| formula | space group | method | remark | hole mass (harmonic mean over directions) [m_e] |
|---|---|---|---|---|
| matlockite (PbFCl) | #129 | r2SCAN+rVV10 | doubtful | 0.934 |